Calculated properties

r2SCAN+rVV10 run on Cl4I3Nb3Se in P3m1 finished: splitting of the top two valence bands = 0.00 eV
r2SCAN run on La2O9Se3 in P-1 finished: splitting of the top two valence bands = 0.03 eV
r2SCAN+rVV10 run on Ba2S4Si in P21/m finished: splitting of the top two valence bands = 0.00 eV
r2SCAN run on Ba3Pd2ThO9 in P-3m1 finished: splitting of the top two valence bands = 0.00 eV
r2SCAN run on BNa2O3Tl in Pmmn finished: splitting of the top two valence bands = 0.00 eV
r2SCAN+rVV10 run on Dy3HfRb3S8 in R-3m finished: splitting of the top two valence bands = 0.00 eV
r2SCAN+rVV10 run on C7H7IO2 in P21 finished: splitting of the top two valence bands = 0.00 eV
r2SCAN run on Cd3H12Ir2 in P1 finished: splitting of the top two valence bands = 0.33 eV
r2SCAN run on AcZnAsO in P4/nmm finished: splitting of the top two valence bands = 0.00 eV
r2SCAN+rVV10 run on AsCsP2Se7 in C2 finished: splitting of the top two valence bands = 0.29 eV
r2SCAN run on Ba4O15Sn5Sr in R-3m finished: splitting of the top two valence bands = 0.00 eV
r2SCAN run on H2K2SSe in Pm finished: splitting of the top two valence bands = 0.00 eV
r2SCAN+rVV10 run on As4Ba2Be2Ce in C2/m finished: splitting of the top two valence bands = 0.28 eV
r2SCAN run on K2InGaO4 in I-4 finished: splitting of the top two valence bands = 0.25 eV
r2SCAN run on Br2Ca2HgO2 in C2/m finished: splitting of the top two valence bands = 0.17 eV
r2SCAN run on BiHf2InNi2 in I-42d finished: splitting of the top two valence bands = 0.00 eV
r2SCAN+rVV10 run on SrAg2SnSe2S2 in C2 finished: splitting of the top two valence bands = 1.90 eV
r2SCAN+rVV10 run on Sr3Ce2HfAs6 in C2/m finished: splitting of the top two valence bands = 0.00 eV
r2SCAN+rVV10 run on RbSTl in P3m1 finished: splitting of the top two valence bands = 0.59 eV
r2SCAN+rVV10 run on AuLa5Se8 in I-4 finished: splitting of the top two valence bands = 0.86 eV
r2SCAN run on Hf2N2Se in Immm finished: splitting of the top two valence bands = 0.00 eV
r2SCAN+rVV10 run on C2H2Cl2N2PbS2 in P212121 finished: splitting of the top two valence bands = 0.00 eV
r2SCAN run on Mg2Na2O6W in C2/m finished: splitting of the top two valence bands = 0.19 eV
r2SCAN run on H3NNaO3P in P63 finished: splitting of the top two valence bands = 0.00 eV
r2SCAN+rVV10 run on K4SrBr6 in R-3c finished: splitting of the top two valence bands = 0.00 eV
r2SCAN run on IO9SmV2 in Pbcm finished: splitting of the top two valence bands = 0.00 eV
r2SCAN run on sphalerite (SZn) finished: splitting of the top two valence bands = 0.00 eV
r2SCAN+rVV10 run on C19H16O3 in P-1 finished: splitting of the top two valence bands = 0.08 eV
r2SCAN+rVV10 run on Pb4S4SnTe in R3m finished: splitting of the top two valence bands = 0.69 eV
r2SCAN run on RbNdF4 in Pnma finished: splitting of the top two valence bands = 0.00 eV
r2SCAN+rVV10 run on AgCl6Fr2Sc in Fm-3m finished: splitting of the top two valence bands = 0.00 eV
r2SCAN+rVV10 run on cubic perovskite RbPbCl3 in Pm-3m finished: splitting of the top two valence bands = 2.30 eV